At the HSE06 level, interstitial Zn (Zn_i) in disilicon dinitride oxide (Cmc21) shows a nearest-neighbor Zn-N distance (charge state +2) of 2.18 Å, a nearest-neighbor Zn-O distance (charge state +1) of 2.40 Å, a nearest-neighbor Zn-O distance (charge state 0) of 2.54 Å and a nearest-neighbor Zn-O distance (charge state -2) of 2.50 Å.
At the rev-vdW-DF2 level, an ordered monolayer of the phosphonic acid C18H39O3P (R-PO(OH)2 → RPO3* + H2, R = octadecyl) on clean Mo(110) (remark: not checked against measurements; a small difference, which magnifies errors) shows an energy change per molecule added on taking the packing density from 3.58 to 4.09 per nm² (negative if energy is released) of -4.1 eV and an energy change per molecule added on taking the packing density from 4.09 to 4.77 per nm² (negative if energy is released) of -4.3 eV.